Calculated properties

orthorhombic N2OTi2 (Cmc21, no. 36), -4.5% uniaxial strain along [100], other dimensions held / GW (G0W0@PBE) / calculated band gap 3.5 eV